HSE06-D3(BJ)//r2SCAN+rVV10 run on H-terminated GaN(0001) apart from the reaction site, reaction SiH4(g) + NH2* → NH(SiH3)* + H2(g) (exchange with a surface group; the two bonds swap partners) at a surface Ga atom, 0.75 ML H coverage, H on an adjacent Ga, 1.05 nm² surface cell (remark: not checked against measurements; a higher saddle may lie on the way; the saddle covers only a later part of the step; the saddle covers only part of the step; the surface rearranged as it relaxed) finished: barrier for the back reaction of the adsorbed products = 0.39 eV